SevenNet-l3i5 (machine-learned potential) run on Sr2NiPdIn2 (space group Pmn21) finished: ΔH_mix relative to SrPdIn (Pnma) and SrNiIn (Pnma) = -4.421 meV/atom